First-principles data

1. Ti diffusion along the symmetric tilt grain boundary of hcp Ru with boundary plane (11-21) and tilt axis [1-100]: r2SCAN (remark: this method missed its lab check) relative energy of substitutional Ti, referenced to the most stable Ti state there 0.00 eV, energy of substitutional Ti paired with an Ru-site vacancy, relative to the lowest-energy Ti state there 1.72 eV